Within r²SCAN, orthorhombic O24P5Rh6V [Amm2, no. 38] is found to have an E_f of -1.73 eV atom⁻¹.